According to r²SCAN+U, CuNiRhO4 [Imma] has a Drude plasma energy ħΩ_p of 1.50 eV, an rms band velocity at the Fermi level of 1.71 ×10⁵ m/s, a ρ_0λ product of 39.9 ×10⁻¹⁶ Ω m², a smallest principal plasma frequency of 1.40 eV, an ω_p,max of 1.66 eV and a ρλ along the most favorable axis of 31.8 ×10⁻¹⁶ Ω m².

At the DFT-r2SCAN level, Ho2SbO2 [I4/mmm, no. 139] shows a Drude plasma energy ħΩ_p of 4.86 eV, an rms band velocity at the Fermi level of 11.9 ×10⁵ m/s, a ρ_0λ product of 24.7 ×10⁻¹⁶ Ω m², a smallest principal plasma frequency of 0.33 eV, an ω_p,max of 5.94 eV and a ρλ along the most favorable axis of 16.5 ×10⁻¹⁶ Ω m².

According to DFT-r2SCAN, VFeAlC [P-3m1, no. 164] has a Drude plasma energy ħΩ_p of 3.07 eV, an rms band velocity at the Fermi level of 2.79 ×10⁵ m/s, a ρ_0λ product of 15.9 ×10⁻¹⁶ Ω m², a smallest principal plasma frequency of 0.52 eV, an ω_p,max of 3.74 eV and a ρλ along the most favorable axis of 10.7 ×10⁻¹⁶ Ω m².

According to DFT-r2SCAN, Ta2NbRh9 [P4/mmm, no. 123] has a Drude plasma energy ħΩ_p of 5.42 eV, an rms band velocity at the Fermi level of 5.83 ×10⁵ m/s, a ρ_0λ product of 10.3 ×10⁻¹⁶ Ω m², a smallest principal plasma frequency of 5.25 eV, an ω_p,max of 5.51 eV and a ρλ along the most favorable axis of 9.91 ×10⁻¹⁶ Ω m².

According to DFT-r2SCAN, RbAgF3 [I4/mcm, no. 140] has a Drude plasma energy ħΩ_p of 2.53 eV, an rms band velocity at the Fermi level of 4.24 ×10⁵ m/s, a ρ_0λ product of 34.4 ×10⁻¹⁶ Ω m², a smallest principal plasma frequency of 2.27 eV, an ω_p,max of 2.97 eV and a ρλ along the most favorable axis of 24.2 ×10⁻¹⁶ Ω m².

At the DFT-r2SCAN level, BaPdTlPb [Cmc21, no. 36] shows a Drude plasma energy ħΩ_p of 3.76 eV, an rms band velocity at the Fermi level of 5.86 ×10⁵ m/s, a ρ_0λ product of 21.6 ×10⁻¹⁶ Ω m², a smallest principal plasma frequency of 3.61 eV, an ω_p,max of 3.92 eV and a ρλ along the most favorable axis of 18.9 ×10⁻¹⁶ Ω m².

According to DFT-r2SCAN, Mg4In2Sn3 [P-1, no. 2] has a Drude plasma energy ħΩ_p of 6.48 eV, an rms band velocity at the Fermi level of 9.66 ×10⁵ m/s, a ρ_0λ product of 12.1 ×10⁻¹⁶ Ω m², a smallest principal plasma frequency of 6.02 eV, an ω_p,max of 6.80 eV and a ρλ along the most favorable axis of 11.3 ×10⁻¹⁶ Ω m².

At the DFT-r2SCAN level, Sc3CoIn3Ge2 [P-62m] shows a Drude plasma energy ħΩ_p of 2.65 eV, an rms band velocity at the Fermi level of 4.16 ×10⁵ m/s, a ρ_0λ product of 30.6 ×10⁻¹⁶ Ω m², a smallest principal plasma frequency of 2.56 eV, an ω_p,max of 2.69 eV and a ρλ along the most favorable axis of 30.5 ×10⁻¹⁶ Ω m².

According to DFT-r2SCAN, Mn3Fe [Pmm2, no. 25] has a Drude plasma energy ħΩ_p of 2.81 eV, an rms band velocity at the Fermi level of 2.58 ×10⁵ m/s, a ρ_0λ product of 17.8 ×10⁻¹⁶ Ω m², a smallest principal plasma frequency of 1.61 eV, an ω_p,max of 3.37 eV and a ρλ along the most favorable axis of 13.0 ×10⁻¹⁶ Ω m².

At the DFT-r2SCAN level, Hf4CoAuP2 [Pm, no. 6] shows a Drude plasma energy ħΩ_p of 2.13 eV, an rms band velocity at the Fermi level of 2.76 ×10⁵ m/s, a ρ_0λ product of 32.9 ×10⁻¹⁶ Ω m², a smallest principal plasma frequency of 1.26 eV, an ω_p,max of 3.07 eV and a ρλ along the most favorable axis of 17.0 ×10⁻¹⁶ Ω m².

At the DFT-r2SCAN level, TaCoRuPt [Pmmm, no. 47] shows a Drude plasma energy ħΩ_p of 4.30 eV, an rms band velocity at the Fermi level of 4.63 ×10⁵ m/s, a ρ_0λ product of 13.5 ×10⁻¹⁶ Ω m², a smallest principal plasma frequency of 3.27 eV, an ω_p,max of 4.86 eV and a ρλ along the most favorable axis of 9.83 ×10⁻¹⁶ Ω m².

At the DFT-r2SCAN level, V12P7 [P-6, no. 174] shows a Drude plasma energy ħΩ_p of 1.34 eV, an rms band velocity at the Fermi level of 1.29 ×10⁵ m/s, a ρ_0λ product of 39.7 ×10⁻¹⁶ Ω m², a smallest principal plasma frequency of 1.09 eV, an ω_p,max of 1.72 eV and a ρλ along the most favorable axis of 26.1 ×10⁻¹⁶ Ω m².

At the DFT-r2SCAN level, HfRhAuZn [I-4m2, no. 119] shows a Drude plasma energy ħΩ_p of 1.91 eV, an rms band velocity at the Fermi level of 4.66 ×10⁵ m/s, a ρ_0λ product of 69.1 ×10⁻¹⁶ Ω m², a smallest principal plasma frequency of 1.90 eV, an ω_p,max of 1.92 eV and a ρλ along the most favorable axis of 59.1 ×10⁻¹⁶ Ω m².

According to DFT-r2SCAN, Ta4Fe3 [P6/mmm, no. 191] has a Drude plasma energy ħΩ_p of 3.98 eV, an rms band velocity at the Fermi level of 3.60 ×10⁵ m/s, a ρ_0λ product of 12.0 ×10⁻¹⁶ Ω m², a smallest principal plasma frequency of 3.53 eV, an ω_p,max of 4.76 eV and a ρλ along the most favorable axis of 8.44 ×10⁻¹⁶ Ω m².

According to DFT-r2SCAN, CoPt [Cm, no. 8] has a Drude plasma energy ħΩ_p of 5.67 eV, an rms band velocity at the Fermi level of 4.86 ×10⁵ m/s, a ρ_0λ product of 9.37 ×10⁻¹⁶ Ω m², a smallest principal plasma frequency of 5.02 eV, an ω_p,max of 6.70 eV and a ρλ along the most favorable axis of 6.35 ×10⁻¹⁶ Ω m².

According to DFT-r2SCAN, cubic ErH3 has a Drude plasma energy ħΩ_p of 1.60 eV, an rms band velocity at the Fermi level of 3.39 ×10⁵ m/s and a ρ_0λ product of 78.4 ×10⁻¹⁶ Ω m².

According to DFT-r2SCAN, Ca2MgRh4Ga3 [P-4m2] has a Drude plasma energy ħΩ_p of 3.28 eV, an rms band velocity at the Fermi level of 5.07 ×10⁵ m/s, a ρ_0λ product of 24.4 ×10⁻¹⁶ Ω m², a smallest principal plasma frequency of 2.57 eV, an ω_p,max of 3.58 eV and a ρλ along the most favorable axis of 20.4 ×10⁻¹⁶ Ω m².

According to DFT-r2SCAN, Y2PdAu3Ge4 [P-4m2] has a Drude plasma energy ħΩ_p of 3.81 eV, an rms band velocity at the Fermi level of 5.31 ×10⁵ m/s, a ρ_0λ product of 19.2 ×10⁻¹⁶ Ω m², a smallest principal plasma frequency of 2.90 eV, an ω_p,max of 4.19 eV and a ρλ along the most favorable axis of 16.2 ×10⁻¹⁶ Ω m².

At the DFT-r2SCAN level, Ca13Ga14 [C2/m, no. 12] shows a Drude plasma energy ħΩ_p of 1.44 eV, an rms band velocity at the Fermi level of 2.23 ×10⁵ m/s, a ρ_0λ product of 57.4 ×10⁻¹⁶ Ω m², a smallest principal plasma frequency of 1.27 eV, an ω_p,max of 1.56 eV and a ρλ along the most favorable axis of 50.0 ×10⁻¹⁶ Ω m².

At the DFT-r2SCAN level, La2ZnGa [P4/mmm, no. 123] shows a Drude plasma energy ħΩ_p of 3.47 eV, an rms band velocity at the Fermi level of 3.62 ×10⁵ m/s, a ρ_0λ product of 18.4 ×10⁻¹⁶ Ω m², a smallest principal plasma frequency of 3.24 eV, an ω_p,max of 3.89 eV and a ρλ along the most favorable axis of 16.6 ×10⁻¹⁶ Ω m².

At the DFT-r2SCAN level, YHfGa6 [P4/mmm, no. 123] shows a Drude plasma energy ħΩ_p of 5.80 eV, an rms band velocity at the Fermi level of 9.07 ×10⁵ m/s, a ρ_0λ product of 14.6 ×10⁻¹⁶ Ω m², a smallest principal plasma frequency of 5.73 eV, an ω_p,max of 5.94 eV and a ρλ along the most favorable axis of 14.2 ×10⁻¹⁶ Ω m².

According to r²SCAN+rVV10, SnTeSe3 [P63mc, no. 186] has a Drude plasma energy ħΩ_p of 0.39 eV, an rms band velocity at the Fermi level of 3.17 ×10⁵ m/s, a smallest principal plasma frequency of 0.38 eV, an ω_p,max of 0.39 eV and a ρλ along the most favorable axis of 989 ×10⁻¹⁶ Ω m².

According to DFT-r2SCAN, Y8PdCu2 [C2/m, no. 12] has a Drude plasma energy ħΩ_p of 2.04 eV, an rms band velocity at the Fermi level of 2.23 ×10⁵ m/s, a ρ_0λ product of 27.7 ×10⁻¹⁶ Ω m², a smallest principal plasma frequency of 1.91 eV, an ω_p,max of 2.24 eV and a ρλ along the most favorable axis of 24.8 ×10⁻¹⁶ Ω m².

According to DFT-r2SCAN, V5WRu6 [P2/m, no. 10] has a Drude plasma energy ħΩ_p of 3.10 eV, an rms band velocity at the Fermi level of 2.69 ×10⁵ m/s, a ρ_0λ product of 16.0 ×10⁻¹⁶ Ω m², a smallest principal plasma frequency of 2.66 eV, an ω_p,max of 3.46 eV and a ρλ along the most favorable axis of 12.3 ×10⁻¹⁶ Ω m².